First-principles data

With transition-state theory on HSE06-D3(BJ)//r²SCAN+rVV10 with a ωB97M-V cluster correction, we obtain for the etch step (*Si)GeHF2 + HF(g) → *SiH + GeHF3(g) (HF breaking the last Ge-Si back bond) on (111)-oriented silicon in which every top surface atom carries one H atom (1.15 nm² supercell) (remark: r2SCAN+rVV10 missed its lab check on barriers) a log10(r/s⁻¹) for barrier crossing per vacant site from the gas at 1 Torr and 25 °C of -26.3, a log10(r/s⁻¹) for barrier crossing per vacant site from the gas at 1 Torr and 250 °C of -14.0, a log10(r/s⁻¹) for barrier crossing per vacant site from the gas at 1 Torr and 600 °C of -7.3, a log10 of the elementary-step rate constant in s⁻¹ from the adsorbed state at T = 25 °C of -21.6, a log10 of the elementary-step rate constant in s⁻¹ from the adsorbed state at T = 250 °C of -7.3 and a log10 of the elementary-step rate constant in s⁻¹ from the adsorbed state at T = 600 °C of 0.3.
With transition-state theory on RPBE//r²SCAN+rVV10, we obtain for the etch step (*N)2(*NH)GeF + H2O(g) → (*N)2GeF(OH)···*NH2 (H2O adding across the Ge-N back bond (to *NH); Ge in place of the reacting Si atom) on β-Si3N4(0001) with 6.0 NH2 and 6.0 NH per nm² (1.50 nm² cell) (remark: r2SCAN+rVV10 missed its lab check on barriers) a log10(r/s⁻¹) for barrier crossing per vacant site from the gas at 1 Torr and 25 °C of -24.9, a log10(r/s⁻¹) for barrier crossing per vacant site from the gas at 1 Torr and 250 °C of -13.5, a log10(r/s⁻¹) for barrier crossing per vacant site from the gas at 1 Torr and 600 °C of -7.4 and a log10 of the elementary-step rate constant in s⁻¹ from the adsorbed state at T = 25 °C of -17.5.
Calculations on the reaction SiH4(g) → SiH3* + H* (dissociative adsorption) at the two atoms of one dimer (bare Si and bare Si) on clean Si(001)-(2×1) with a subsurface Ga atom under the reaction site (surface cell area 2.36 nm²) with transition-state theory on rev-vdW-DF2//r²SCAN+rVV10 (remark: r2SCAN+rVV10 missed its lab check on barriers) yield a log10(rate/s⁻¹) per free site from the gas at 1 Torr, 400 °C of 2.3, a log10(rate/s⁻¹) per free site from the gas at 1 Torr, 600 °C of 2.5, a log10(rate/s⁻¹) per free site from the gas at 1 Torr, 800 °C of 2.6, a log10(rate/s⁻¹) per free site from the gas at 1 Torr, 1000 °C of 2.7, a log10 k_ads→TS (k in s⁻¹) at 400 °C of 9.3 and a log10 k_ads→TS (k in s⁻¹) at 600 °C of 9.9.
With transition-state theory on HSE06-D3(BJ)//r²SCAN+rVV10, we obtain for the ligand transfer F* + SiCl3(CH3) → Cl* + SiFCl2(CH3), which hands Cl to a top Si atom (originally bonded to 3 O and 1 F) on α-cristobalite SiO2(101) with 4.9 F per nm² (1.63 nm² cell) (remark: r2SCAN+rVV10 missed its lab check on barriers) a log10(rate/s⁻¹) per free site, from the gas at 1 Torr and 150 °C of -20.0, a log10(rate/s⁻¹) per free site, from the gas at 1 Torr and 250 °C of -16.1, a log10(rate/s⁻¹) per free site, from the gas at 1 Torr and 350 °C of -13.4, a log10 k_ads→TS (s⁻¹) at 150 °C, adsorbed state as reactant of -13.3, a log10 k_ads→TS (s⁻¹) at 250 °C, adsorbed state as reactant of -8.5 and a log10 k_ads→TS (s⁻¹) at 350 °C, adsorbed state as reactant of -5.3.
Calculations on the reaction GeCl2(g) + H* → GeHCl2* (insertion in a surface bond) at a surface Ge atom next to Si on H-terminated Si(001)-(2×1) (2.36 nm² surface cell) with transition-state theory on RPBE//r²SCAN+rVV10 (remark: not checked against measurements) yield a log10(r/s⁻¹) per free site from the gas at 1 Torr and 400 °C of -9.3, a log10(r/s⁻¹) per free site from the gas at 1 Torr and 600 °C of -6.8, a log10(r/s⁻¹) per free site from the gas at 1 Torr and 800 °C of -5.2 and a log10(r/s⁻¹) per free site from the gas at 1 Torr and 1000 °C of -4.1.
With transition-state theory on RPBE//r²SCAN+rVV10, we obtain for the reaction SiHCl(g) + H* → SiH2Cl* (insertion in a surface bond) at a surface Si atom on H-covered 4H-SiC(0001) (0.98 nm² cell) (remark: not checked against measurements) a log10(rate/s⁻¹) per free site from the gas at 1 Torr, 1100 °C of 0.0, a log10(rate/s⁻¹) per free site from the gas at 1 Torr, 1350 °C of 0.4 and a log10(rate/s⁻¹) per free site from the gas at 1 Torr, 1600 °C of 0.7.
With transition-state theory on rev-vdW-DF2//r²SCAN+rVV10, we obtain for the etch step (*Ge)3GeF + HF(g) → (*Ge)2GeF2 + *GeH (HF breaking the Ge-Ge back bond) on (111)-oriented germanium in which every top surface atom carries one H atom (1.25 nm² supercell) (remark: r2SCAN+rVV10 missed its lab check on barriers) a log10(r/s⁻¹) for barrier crossing per vacant site from the gas at 1 Torr and 25 °C of -21.0, a log10(r/s⁻¹) for barrier crossing per vacant site from the gas at 1 Torr and 250 °C of -10.8, a log10(r/s⁻¹) for barrier crossing per vacant site from the gas at 1 Torr and 600 °C of -5.2, a log10 of the elementary-step rate constant in s⁻¹ from the adsorbed state at T = 25 °C of -18.0, a log10 of the elementary-step rate constant in s⁻¹ from the adsorbed state at T = 250 °C of -5.0 and a log10 of the elementary-step rate constant in s⁻¹ from the adsorbed state at T = 600 °C of 2.0.
With transition-state theory on RPBE//r²SCAN+rVV10, we obtain for the ligand transfer F* + AlCl(CH3)2 → CH3* + AlFCl(CH3), which hands CH3 to a top Zr atom (originally bonded to 5 F and 3 O) on fluorinated monoclinic ZrO2(-111), with 18.0 F per nm² (1.33 nm² cell) (remark: r2SCAN+rVV10 missed its lab check on barriers; a higher saddle may lie on the way; a lower path may exist; the barrier may be largely the molecule's release from another site; the products lie above the transition state; the starting site has a lower form; the surface is metastable, as it has a lower form) a log10(rate/s⁻¹) per free site, from the gas at 1 Torr and 250 °C of -13.3 and a log10(rate/s⁻¹) per free site, from the gas at 1 Torr and 350 °C of -11.3.